First-principles data

At the harmonic transition-state theory on RPBE//rev-vdW-DF2 level, the splitting of surface-bound SiH2Br2 into surface-bound SiH2Br and one bromine adatom on the molybdenum/silicon-terminated (110) face of tetragonal MoSi2 (remark: it probably has a faster way to split; the saddle is mainly another motion than the bond's breaking) shows a base-10 logarithm of the forward reaction rate constant in s⁻¹ at 200 °C of 10.5, a base-10 logarithm of the forward reaction rate constant in s⁻¹ at 300 °C of 10.8, a base-10 logarithm of the forward reaction rate constant in s⁻¹ at 400 °C of 11.0, a log10 of the reverse rate coefficient in s⁻¹ per surface site at 300 °C, for unit coverages of the reacting species of 8.0 and a log10 of the reactive sticking coefficient at 300 °C of 0.0.

At the harmonic transition-state theory on optB88-vdW//rev-vdW-DF2 level, the reaction Ru(dmbd)(CO)3* + O* → Ru(CO)3* + CH3C(CH2)C(CH3)CH2O* on Ru(10-15) (dmbd: 2,3-dimethylbutadiene) (remark: the same calculation in rev-vdW-DF2 missed its lab check on barriers; the barrier may be far too high, as the path may not begin at the reactant's lowest pose) shows a log10 k_fwd (s⁻¹ per site, unit coverages) at 200 °C of -6.2, a log10 k_fwd (s⁻¹ per site, unit coverages) at 300 °C of -2.7, a log10 k_fwd (s⁻¹ per site, unit coverages) at 400 °C of -0.3 and a log10 of the reverse rate coefficient in s⁻¹ per surface site at 300 °C, for unit coverages of the reacting species of -1.2.

According to harmonic transition-state theory on rev-vdW-DF2, (CH3)3CNH2* → CH3C(CH2)(CH3)NH2* + H* on Ir(111) precovered with 2.9 CH2CHCH2/nm² (1.03 nm² cell) (remark: this method missed its lab check on clean surfaces' barriers; may be too fast, as any rise to the separated fragments isn't counted) has a base-10 logarithm of the forward reaction rate constant in s⁻¹ at 200 °C of 5.9, a base-10 logarithm of the forward reaction rate constant in s⁻¹ at 300 °C of 7.0 and a base-10 logarithm of the forward reaction rate constant in s⁻¹ at 400 °C of 7.8.

At the harmonic transition-state theory on RPBE//rev-vdW-DF2 level, Rh(acac)(CO)2* → Rh(CO)2* + acac* on Rh(211) with 7.9 NH nm⁻² preadsorbed (1.78 nm² cell, acac: acetylacetonate) (remark: DFT didn't follow the whole path; may be too fast, as any rise to the separated fragments isn't counted) shows a base-10 logarithm of the forward reaction rate constant in s⁻¹ at 200 °C of 1.0, a base-10 logarithm of the forward reaction rate constant in s⁻¹ at 300 °C of 3.3, a base-10 logarithm of the forward reaction rate constant in s⁻¹ at 400 °C of 5.0 and a log10 of the reactive sticking coefficient at 300 °C, neglecting site blocking by the layer of -15.8.

According to harmonic transition-state theory on rev-vdW-DF2, SiH3CH3(a) → CH3(a) + SiH3(a) on Si-terminated Mo3Si(110) with 3.7 adsorbed PF3 per nm² (1.35 nm² cell) (remark: this method missed its lab check on clean surfaces' barriers; the layer rearranges into a higher form than its reference, and a lower one may exist) has a base-10 logarithm of the forward reaction rate constant in s⁻¹ at 200 °C of 0.7, a base-10 logarithm of the forward reaction rate constant in s⁻¹ at 300 °C of 2.8, a base-10 logarithm of the forward reaction rate constant in s⁻¹ at 400 °C of 4.2, a log10 of the reverse rate coefficient in s⁻¹ per surface site at 300 °C, for unit coverages of the reacting species of 5.1 and a log10 of the reactive sticking coefficient at 300 °C, neglecting site blocking by the layer of -6.7.

At the harmonic transition-state theory on RPBE//rev-vdW-DF2 level, CH2CH* scission to C2H2* + H* on Si-terminated ZrSi2 (021) (axis convention c < a < b) shows a base-10 logarithm of the forward reaction rate constant in s⁻¹ at 200 °C of 3.5, a base-10 logarithm of the forward reaction rate constant in s⁻¹ at 300 °C of 5.1, a base-10 logarithm of the forward reaction rate constant in s⁻¹ at 400 °C of 6.2 and a log10 of the reverse rate coefficient in s⁻¹ per surface site at 300 °C, for unit coverages of the reacting species of 5.9.

At the harmonic transition-state theory on optB88-vdW//rev-vdW-DF2 level, the reaction Ni(tmeda)Cl2* → Ni(tmeda)Cl* + Cl* on Al-terminated NiAl(100) (tmeda: tetramethylethylenediamine) (remark: the same calculation in rev-vdW-DF2 missed its lab check on barriers; it probably has a faster way to split) shows a base-10 logarithm of the forward reaction rate constant in s⁻¹ at 200 °C of 11.6, a base-10 logarithm of the forward reaction rate constant in s⁻¹ at 300 °C of 11.7, a base-10 logarithm of the forward reaction rate constant in s⁻¹ at 400 °C of 11.9, a log10 of the reverse rate coefficient in s⁻¹ per surface site at 300 °C, for unit coverages of the reacting species of 9.1 and a log10 of the reactive sticking coefficient at 300 °C of 0.0.

According to harmonic transition-state theory on rev-vdW-DF2, the reaction CH3Br* → CH3* + Br* on Si/Ti-terminated C54-TiSi2(131) (axes a < b < c) (remark: this method missed its lab check on barriers) has a base-10 logarithm of the forward reaction rate constant in s⁻¹ at 200 °C of 7.9, a base-10 logarithm of the forward reaction rate constant in s⁻¹ at 300 °C of 8.8, a base-10 logarithm of the forward reaction rate constant in s⁻¹ at 400 °C of 9.4, a log10 of the reverse rate coefficient in s⁻¹ per surface site at 300 °C, for unit coverages of the reacting species of -6.1 and a log10 of the reactive sticking coefficient at 300 °C of 0.0.

At the harmonic transition-state theory on optB88-vdW//rev-vdW-DF2 level, the reaction MoCp(CO)2(NO)* → Mo(CO)2(NO)* + (Cp)* on Mo(110) precovered with 6.8 O per nm² (1.75 nm² cell) (remark: the same calculation in rev-vdW-DF2 missed its lab check on clean surfaces' barriers; an adsorbed state may be short-lived; DFT didn't follow the whole path; the saddle is mainly another motion than the bond's breaking; may be too fast, as any rise to the separated fragments isn't counted) shows a base-10 logarithm of the forward reaction rate constant in s⁻¹ at 200 °C of -22.3, a base-10 logarithm of the forward reaction rate constant in s⁻¹ at 300 °C of -16.0 and a base-10 logarithm of the forward reaction rate constant in s⁻¹ at 400 °C of -11.6.

At the harmonic transition-state theory on r²SCAN+rVV10//rev-vdW-DF2 level, the reaction CH2C(C)CH* → CH2CC* + CH* on Al-terminated RuAl(100) precovered with 1.9 tmm per nm² (1.07 nm² cell, tmm: trimethylenemethane) (remark: the same calculation in rev-vdW-DF2 missed its lab check on clean surfaces' barriers; the barrier may be far too high, as the path may not begin at the reactant's lowest pose) shows a base-10 logarithm of the forward reaction rate constant in s⁻¹ at 200 °C of 0.9, a base-10 logarithm of the forward reaction rate constant in s⁻¹ at 300 °C of 3.1 and a log10 of the reverse rate coefficient in s⁻¹ per surface site at 300 °C, for unit coverages of the reacting species of 2.7.

According to harmonic transition-state theory on RPBE//rev-vdW-DF2, *SiI2N(C(CH3)(NCH3))(CH3) → *Me-amd + *SiI2 on CoSi2(110) (Co/Si-term.) (Me-amd: N,N'-dimethylacetamidinate) has a base-10 logarithm of the forward reaction rate constant in s⁻¹ at 200 °C of 7.3, a base-10 logarithm of the forward reaction rate constant in s⁻¹ at 300 °C of 8.2 and a base-10 logarithm of the forward reaction rate constant in s⁻¹ at 400 °C of 8.9.

At the harmonic transition-state theory on optB88-vdW//rev-vdW-DF2 level, the surface reaction AlI3_ad → AlI2_ad + I_ad on Al-terminated Al3Ti(110) in the presence of 17.9 coadsorbed Ti per nm² (1.4 nm² cell) (remark: the same calculation in rev-vdW-DF2 missed its lab check on clean surfaces' barriers; the surface itself rearranges; the program warned about an electronic state; an adsorbate has partly split; it may split as it lands; the saddle is mainly another motion than the bond's breaking; may be too fast, as any rise to the separated fragments isn't counted; further bonds break past the saddle) shows a base-10 logarithm of the forward reaction rate constant in s⁻¹ at 200 °C of 12.2, a base-10 logarithm of the forward reaction rate constant in s⁻¹ at 300 °C of 12.2 and a base-10 logarithm of the forward reaction rate constant in s⁻¹ at 400 °C of 12.3.

At the harmonic transition-state theory on r²SCAN+rVV10//rev-vdW-DF2 level, the reaction Si2Cl6* → 2 SiCl3* on Ni/Si-terminated NiSi(111) precovered with 1.9 (EtCp) per nm² (1.54 nm² cell) (remark: the same calculation in rev-vdW-DF2 missed its lab check on clean surfaces' barriers; a lower path, on which other bonds change too, may exist; no saddle, and the path may rise further; may be too fast, as any rise to the separated fragments isn't counted) shows a base-10 logarithm of the forward reaction rate constant in s⁻¹ at 200 °C of -2.8, a base-10 logarithm of the forward reaction rate constant in s⁻¹ at 300 °C of 0.2, a base-10 logarithm of the forward reaction rate constant in s⁻¹ at 400 °C of 2.3 and a log10 of the reactive sticking coefficient at 300 °C, neglecting site blocking by the layer of -11.7.

According to harmonic transition-state theory on RPBE//rev-vdW-DF2, the reaction Zr(CH3CH(CH2)CH3)I3* → Zr(CH3C(CH2)CH3)I3* + H* on Al-terminated D023-ZrAl3(110) (remark: the barrier may be too low, as DFT didn't follow the whole path) has a base-10 logarithm of the forward reaction rate constant in s⁻¹ at 200 °C of 8.5, a base-10 logarithm of the forward reaction rate constant in s⁻¹ at 300 °C of 9.3, a base-10 logarithm of the forward reaction rate constant in s⁻¹ at 400 °C of 9.9 and a log10 of the reverse rate coefficient in s⁻¹ per surface site at 300 °C, for unit coverages of the reacting species of 10.2.

According to harmonic transition-state theory on optB88-vdW//rev-vdW-DF2, the elementary step Si3H8* → SiH3SiH2SiH2* + H* on NiSi2(111) (Si termination) with CH2CHCH2 pre-adsorbed at 5.2 per nm² (1.15 nm² cell) (remark: the same calculation in rev-vdW-DF2 missed its lab check on clean surfaces' barriers; the surface itself rearranges; the layer has a lower arrangement that the search missed; the search may have missed a lower arrangement of the layer; the barrier may be too low, as DFT didn't follow the whole path) has a base-10 logarithm of the forward reaction rate constant in s⁻¹ at 200 °C of -9.8, a base-10 logarithm of the forward reaction rate constant in s⁻¹ at 300 °C of -6.0, a base-10 logarithm of the forward reaction rate constant in s⁻¹ at 400 °C of -3.3 and a log10 of the reverse rate coefficient in s⁻¹ per surface site at 300 °C, for unit coverages of the reacting species of -4.9.

At the harmonic transition-state theory on optB88-vdW//rev-vdW-DF2 level, the reaction Ti(CH3)2Cp2* + H* → Ti(CH3)2(Cp)* + CpH* on Si-terminated TiSi(210) (axes b < c < a) (remark: the same calculation in rev-vdW-DF2 missed its lab check on barriers; the path may rise further; only an estimate, as no saddle converged) shows a log10 k_fwd (s⁻¹ per site, unit coverages) at 200 °C of -1.0, a log10 k_fwd (s⁻¹ per site, unit coverages) at 300 °C of 1.5, a log10 k_fwd (s⁻¹ per site, unit coverages) at 400 °C of 3.3 and a log10 of the reverse rate coefficient in s⁻¹ per surface site at 300 °C, for unit coverages of the reacting species of 0.1.